DFT results

Crystal, Symmetry, Case, Method, Result
SnPt2Re2Sb, "R3m, no. 160", fixed Mn2Pt2SnSb cell, PBEsol, net magnetization 0.26 μB per atom
ordered CdS0.75Se0.25, "C2/m, no. 12", biaxially strained by -1.5% in the (001) plane, PET-OMAD-S (machine-learned potential), strain energy 3.940 meV per atom; mean in-plane stress σ∥ (positive = tensile) -2.106 GPa